At the r2SCAN meta-GGA level, In4AlGaF12 (C2/m) (remark: doubtful: the cell and its end members may not have kept one structure) shows an energy of mixing from In2AlF6 and In2GaF6 in the C2/m structure of -0.143 meV/atom.